GaN channel with a Hf$_{0.8}$Al$_{0.2}$O$_{1.9}$ dielectric
functional: r2SCAN with hybrid band edges
remark: a learned potential made the glass; this method failed a lab check: barrier for electrons
conduction band step from GaN to Hf$_{0.8}$Al$_{0.2}$O$_{1.9}$: 2.218 eV

RuAl (110) on FeB-structured TiB (210)
functional: r2SCAN+rVV10
remark: this method failed its lab check
interfacial cleavage energy: 4.63 J m⁻²
work of adhesion (capped at twice the metal surface energy): 4.63 J m⁻²
wetting angle θ: 45 °

P-4m2 AlInP2(112) [zincblende (110)] on Cmcm InI(010)
functional: r2SCAN+rVV10 with HSE06 band edges
valence band step from InI to AlInP$_{2}$: -0.46 eV
conduction band step from InI to AlInP$_{2}$: 0.31 eV

interface between TiN and AlGaAs$_{2}$ (001)
functional: r2SCAN with HSE06 band edges
remark: this method failed a lab check: a barrier's change between two contacts on one III–V crystal; this method failed a lab check: a barrier's change between two nitrides or other such compounds on Si or Ge
Schottky barrier to the conduction band: 1.10 eV
Schottky barrier to the valence band: 0.64 eV

La0.5Y0.5Al0.75In0.25O3/La0.5Y0.5GaO3 on LSAT(001)
functional: a dielectric-dependent hybrid with spin–orbit coupling
remark: this method failed a lab check: barrier for electrons
conduction band step from La$_{0.5}$Y$_{0.5}$Al$_{0.75}$In$_{0.25}$O$_{3}$ to La$_{0.5}$Y$_{0.5}$GaO$_{3}$: -1.031 eV

orthorhombic ScAlN$_{2}$ (010) [wurtzite (10-10)] with an orthorhombic MoP$_{2}$ (111) overlayer
functional: r2SCAN+rVV10
shortest distance across the interface: 1.80 Å
interface dipole (ID): 3.24 eV

NiSi(212)/Si(001) interface with S substituted for Si, 1.69×10¹⁴ cm⁻²
functional: r2SCAN
remark: the contact is strongly strained; a lone dopant may differ; an idealized interface; this method failed its lab check
energy difference ΔE for Si-site substitution in bulk-like Si, measured from the main interface site: 1.16 eV
substitutional impurity energy in the seventh atomic plane of silicon, referenced to the principal interface site: 1.52 eV
relative energy (Si site in the 3rd Si atomic layer vs. main interface site): 0.32 eV
energy for Si-site substitution in the second atomic layer of Si with respect to the main interfacial site: 0.18 eV
energy at an interstitial site in the interface with respect to the main interfacial site: 0.05 eV
energy with respect to the main interfacial site when replacing Si in the first atomic layer of silicon: 0.00 eV

tetragonal InGaAs$_{2}$ (112) [zincblende (110)]/tetragonal CuGaTe$_{2}$ (110) interface, lattice match 2
functional: r2SCAN+rVV10
remark: not checked against measurements
valence band step from CuGaTe$_{2}$ to InGaAs$_{2}$: -0.41 eV
conduction band step from CuGaTe$_{2}$ to InGaAs$_{2}$: -0.79 eV

CsCl-type YbPd (110) with a cubic LaSb (100) overlayer
functional: r2SCAN+rVV10
work of separation (WoS): 1.40 J m⁻²
shortest distance across the interface: 2.70 Å
interfacial contact potential: 0.63 eV

Pd(001) on PbF2(111) (fluorite structure)
functional: r2SCAN+rVV10
remark: this method failed a lab check: a work of adhesion's change between two substrates
interfacial cleavage energy: 0.89 J m⁻²
work of adhesion (capped at twice the metal surface energy): 0.89 J m⁻²
wetting angle θ: 125 °

orthorhombic VB (010) with a hexagonal Hf$_{5}$Si$_{3}$ (10$\bar{1}$0) overlayer
functional: r2SCAN+rVV10
work of separation (WoS): 4.79 J m⁻²
shortest distance across the interface: 2.55 Å
interfacial contact potential: 0.08 eV

Na (110) on Si-terminated FeSi-structured CoSi (111)
functional: r2SCAN+rVV10
interfacial cleavage energy: 1.59 J m⁻²
work of adhesion (capped at twice the metal surface energy): 0.53 J m⁻²
wetting angle θ: 0 °
interface spacing: 1.47 Å